Cd₂Cs₂STe₂ in C2/m, no. 12 / r2SCAN+rVV10 / electrons per atom (filled shells, Cs 5p): 6.0 / band centre from the valence band top (filled shells, Cs 5p): -8.07 eV / electrons per atom (filled shells, Cd 4d): 10 / band centre from the valence band top (filled shells, Cd 4d): -8.09 eV / electrons per atom (filled shells, Te 5s): 1.9 / band centre from the valence band top (filled shells, Te 5s): -10.27 eV
Rb3RuF6 in P-1 / r2SCAN / field gradient Vzz (Ru): -23.4 ×10²¹ V/m² / field gradient's asymmetry (Ru): 0.05 / quadrupole coupling size (Ru): 260 MHz / highest NQR line (Ru): 77.9 MHz
Y₂Au₆Zn intermetallic in P-3m1, no. 164 / r2SCAN / electrons per atom (filled shells, Y 4d): 2.1 / band centre from the Fermi level (filled shells, Y 4d): -3.10 eV / electrons per atom (filled shells, Au 5d): 9.7 / band centre from the Fermi level (filled shells, Au 5d): -4.77 eV / electrons per atom (filled shells, Zn 3d): 10 / band centre from the Fermi level (filled shells, Zn 3d): -7.62 eV
Ca₃Cl₂O₄Si in P2₁/c, no. 14 / r2SCAN / electron mass (along b): 0.50 m_e / electron mass (at 5° from c): 0.69 m_e / electron mass (at 5° from the normal to the bc plane): 0.78 m_e
Tb₂Ni₂In intermetallic in Cmmm, no. 65 / r2SCAN / states at the Fermi level per eV per atom of its element (Tb 5d): 0.50 / states at the Fermi level per eV per atom of its element (Ni 3d): 0.40 / states at the Fermi level per eV per atom of its element (In 5s): 0.041 / states at the Fermi level per eV per atom of its element (In 5p): 0.44
GeSSe in Pmm2, no. 25 / r2SCAN+rVV10 / bulk over shear modulus: 2.19 / longitudinal sound speed: 3.42 km/s / transverse sound speed: 1.82 km/s / mean sound speed: 2.04 km/s / Debye temperature: 209 K / minimum lattice thermal conductivity: 0.47 W/(m K)
lanthanum gold indium germanide (La₂Au₃InGe₄) in P-4m2, no. 115 / r2SCAN / electrons per atom (filled shells, Ge 4p): 2.9 / band centre from the Fermi level (filled shells, Ge 4p): -3.73 eV
LaPd2InGa2 in P-3m1 / r2SCAN / reflectance (450 nm): 40 % / reflectance (550 nm): 51 % / reflectance (633 nm): 55 % / reflectance (650 nm): 56 %
barium niobium vanadium oxide (Ba₂NbVO₆) in I4/mmm, no. 139 / r2SCAN+U / field gradient Vzz (Ba): 1.11 ×10²¹ V/m² / field gradient's asymmetry (Ba): 0.00 / quadrupole coupling size (Ba): 6.34 MHz / highest NQR line (Ba): 3.17 MHz / field gradient Vzz (Nb): -3.45 ×10²¹ V/m² / field gradient's asymmetry (Nb): 0.00
strontium palladium silicide (SrPd₃Si₂) in Imma, no. 74 / r2SCAN / permittivity at 633 nm (ε1): 4.1 / permittivity at 633 nm (ε2): 11
Sc₂Au₈Zn intermetallic in Immm, no. 71 / r2SCAN / permittivity at 633 nm (ε1): -7.4 / permittivity at 633 nm (ε2): 16
Cu₃Au₂Be₂ intermetallic in C2/m, no. 12 / r2SCAN / states at Fermi level with spin-orbit coupling: 0.24 per eV per atom